Computed values

r2SCAN+rVV10 predicts that B2H6 adsorbed on 4H-SiC(0001) with monolayer H termination of the top Si atoms (coverage 1.02 × 10¹⁴ cm⁻², molecular state) has a shortest nonbonded distance from adsorbate B to surface H of 2.94 Å and a largest change in B-H bond length on adsorption of 0.002 Å. r2SCAN+rVV10 predicts that B2H6 adsorption on Ge(100)-2×1 with a single H on each atom of every dimer (coverage 0.78 × 10¹⁴ cm⁻², molecular state) has a shortest nonbonded distance from adsorbate B to surface H of 2.89 Å and a largest change in B-H bond length on adsorption of 0.004 Å.